Calculated properties

compound  space group  method  result
Li5ZnN4  P4/m, no. 83  r2SCAN  ρ 3.10 g cm⁻³; cohesive energy 3.06 eV/atom; N(E_F) 0.23 per eV per atom
Ba2Ta5Nb10O32  R3, no. 146  r2SCAN  ρ 6.91 g cm⁻³; ΔE vs. competing phases 1 meV/atom; cohesive energy 7.02 eV/atom
Sr2NiO3  Immm  r2SCAN  ρ 5.54 g cm⁻³; ΔE vs. competing phases -26 meV/atom; cohesive energy 5.19 eV/atom
Pd2PtCdIn2  Pmc21, no. 26  r2SCAN  ρ 11.95 g cm⁻³; ΔE vs. competing phases 42 meV/atom; cohesive energy 3.82 eV/atom; N(E_F) 0.34 per eV per atom